{"formula": "amorphous InGaO_x (In/Ga = 1/2)", "case": "O atom (of a hydroxyl; neighbours Ga at 2.09 Å (which has 5 O), In at 2.23 Å (5 O), In at 2.35 Å (6 O); H at 1.007 Å; 1.01 Å from the defect) at interstitial H (charge +1; as a hydroxyl; nearest metals Ga at 2.3 Å, In at 2.4 Å, In at 2.6 Å, Ga at 2.7 Å and In at 2.9 Å)", "xc": "r2SCAN with a full core hole", "remark": "such values missed their lab check; a learned potential made the glass", "ΔE_onset (O K-edge XAS, relative to the same atom without the defect) [eV]": 1.71, "O K-edge XANES centroid shift (same atom, with defect minus without) [eV]": 1.25}
{"formula": "ordered Hf0.5Zr0.5O2", "sg": "Pc, no. 7", "case": "nearest-neighbor Al_{Zr}–C_{O} pair, polar orthorhombic phase, Hf and Zr in alternate (001) planes, charge +3, at a 3-fold site of O, C1 symmetry, local vibrational mode: the highest of 3", "xc": "PBEsol at r2SCAN's lattice", "remark": "its lab check passed, but had no case like this", "harmonic wavenumber ν̃ [cm-1]": 1334}
{"formula": "the gas-phase abstraction Pt(acac)2 + NH2 → Pt(CH3C(O)CHC(CH2)O)(acac) + NH3", "case": "acac: acetylacetonate", "xc": "PW6B95-D3(BJ)//ωB97X-D3(BJ)", "remark": "the same calculation in ωB97M-V missed its lab check on activation energies", "298 K activation enthalpy for the doublet channel measured from the separated-reactant asymptote [kJ mol⁻¹]": 17.5}
{"formula": "gaseous SnCl3(NHMe)", "case": "name: trichloro(methylamido)tin", "xc": "binary-encounter-Bethe (BEB) theory on G0W0 levels//ωB97X-D3(BJ)", "remark": "not checked against measurements", "total electron-impact ionization cross section at 12 eV [Å²]": 0.227, "total electron-impact ionization cross section at 15 eV [Å²]": 2.43, "total electron-impact ionization cross section at 20 eV [Å²]": 7.01, "total electron-impact ionization cross section at 30 eV [Å²]": 13.2, "total electron-impact ionization cross section at 50 eV [Å²]": 18.1, "total electron-impact ionization cross section at 70 eV [Å²]": 18.9}
{"formula": "ordered In0.25Al0.75P", "sg": "P-43m, no. 215", "case": "W_{In}, an ordered alloy, in the growth that favours it most, with chemical potentials relative to the elements of -0.43 eV for W and -0.35 eV for In", "xc": "r2SCAN with HSE06 band edges", "remark": "not checked against measurements", "E_f(q = +2, E_F = E_VBM) [eV]": 1.45, "E_f(q = +1, E_F = E_VBM) [eV]": 1.59, "E_f(q = 0, E_F = E_VBM) [eV]": 3.23, "E_f(q = -1, E_F = E_VBM) [eV]": 5.39, "E_f(q = -2, E_F = E_VBM) [eV]": 8.34, "formation energy for E_F in the middle of the band gap [eV]": 2.79}
{"formula": "bare Pt(111)", "case": "N atom (bonded to 2 C, and to Pt of the surface) of intact adsorbed pyridine, coverage 0.94 per nm²", "xc": "r2SCAN on r2SCAN+rVV10 geometries", "ground-state partial charge on N from Bader analysis [e]": -1.13, "Bader charge on N in the core-hole state, including the charge of the hole [e]": -1.15, "change in adsorbate Bader electron population from the ground state to the core-hole state (overestimates electron transfer)": 0.84}
{"formula": "BN (boron nitride)", "sg": "F-43m, no. 216", "case": "Mn_{B}, net spin 2 μB at charge +2 and 1 μB at charge +1", "xc": "DFT-HSE06", "remark": "such barriers missed their lab check, and real ones can be far lower", "classical hole-capture energy barrier from the crossing of the configuration-coordinate curves, initial charge +1 [eV]": 0.00, "Marcus barrier height for hole trapping at the defect with charge +1 [eV]": 0.00}
{"formula": "TaAl3 (tantalum trialuminide)", "sg": "I4/mmm, no. 139", "case": "D022 structure, under a constant hydrostatic pressure of 8 GPa, in tension along [001], other stresses relaxed, stress and strain counted from the hydrostatic state", "xc": "RPBE", "tensile Cauchy stress σ at a strain of 1% [GPa]": 2.86, "tensile Cauchy stress σ at a strain of 2.5% [GPa]": 7.00, "tensile Cauchy stress σ at a strain of 5% [GPa]": 13.4, "tensile Cauchy stress σ at a strain of 7.5% [GPa]": 19.0, "tensile Cauchy stress σ at a strain of 10% [GPa]": 23.8, "tensile Cauchy stress σ at a strain of 12.5% [GPa]": 27.8}
{"formula": "bilayer of WSiGeN4 (N-Si-N-W-N-Ge-N from the bottom) on MoSi2N4 in AbBcBbA BcCaCcB stacking", "case": "sites lettered from the bottom, anions in capitals, strained to a common lattice", "xc": "rev-vdW-DF2", "remark": "not checked against measurements", "vertical distance between the nearest atomic planes of adjacent layers [Å]": 2.993, "electrostatic potential of the top vacuum region relative to the bottom one [mV]": -396.7, "interlayer shear mode frequency in the rigid-layer approximation [cm-1]": 16.3, "interlayer breathing mode frequency in the rigid-layer approximation [cm-1]": 29.3}
{"formula": "NbC (niobium(IV) carbide)", "sg": "Fm-3m, no. 225", "case": "Rh_{Nb}", "xc": "PBEsol on r2SCAN geometries", "remark": "not checked against measurements; the ideal crystal is unstable in this method", "dissolution energy of Rh with elemental bulk Rh and Nb as reference states [eV]": 3.68}
{"formula": "2H-MoS2 (P63/mmc) substitutionally doped with arsenic to 5.8×10²⁰ cm⁻³ (1.56% of the sulfur sites)", "case": "bulk layered crystal, periodic array of neutral dopants, at the undoped r2SCAN+rVV10 lattice, no spin-orbit coupling", "xc": "LAK on r2SCAN+rVV10 geometries", "remark": "not checked against measurements", "number of free holes per dopant atom": 1}
{"formula": "α-cristobalite SiO2(101) surface with 4.9 single silanol groups per nm²", "case": "band of the rock of CH3 bonded to Si (mixed with the antisymmetric Si-C stretch of CH3 bonded to Si; the 2nd highest in wavenumber of 3 such; 2 modes per cell) at the reacting site after the step O-H* + SiMe3(NMe2) → O-SiMe3* + HNMe2, 1.6 nm² cell", "xc": "HSE06-D3(BJ)", "remark": "not checked against measurements; the product may have lower forms", "out-of-plane IR intensity per cell [km/mol]": 1.5}
{"formula": "Pt2Al3", "sg": "P-3m1", "case": "C at a vacancy of Pt near Pt on Al's site, replacing one 2d Al atom", "xc": "DFT-r2SCAN", "ΔV_rel, 180-site supercell [Å³]": -4.6, "shortest defect–Al distance [Å]": 1.96, "Bader net charge of the carbon atom forming the defect [e]": -2.36}
{"formula": "homogeneous gas-phase protolytic reaction between HfCl4 and PH3 producing Hf(PH2)Cl3 and HCl", "xc": "PW6B95-D3(BJ)//ωB97X-D3(BJ)", "remark": "the same calculation in ωB97M-V missed its lab check on activation energies", "singlet TS enthalpy relative to isolated reactants (T = 298 K) [kJ mol⁻¹]": 142.9}
{"formula": "In-Ga-Zn oxide (amorphous, 1:4:1 metal atomic ratio)", "case": "48 Ga atoms, defect-free, quenched sample 7", "xc": "DFT-r2SCAN", "remark": "such values missed their lab check; a learned potential made the glass", "mean absolute ⁷¹Ga NQCC (C_Q) over all Ga nuclei [MHz]": 17.3, "mean absolute ⁷¹Ga C_Q of the 27 GaO4 sites [MHz]": 18.2, "mean absolute ⁷¹Ga C_Q of the 18 GaO5 sites [MHz]": 16.7, "mean absolute ⁷¹Ga C_Q of the 3 GaO6 sites [MHz]": 13.1}
{"formula": "PH3 adsorbed on bare Ni(100)", "case": "coverage 1.04 per nm², reacted: split into P (on Ni) and 3 × H (on Ni), 3 P-H bonds opened", "xc": "r2SCAN+rVV10", "remark": "this method missed its lab check; other products may be lower", "reactive adsorption energy from the gas (negative if exothermic) [eV]": -3.99}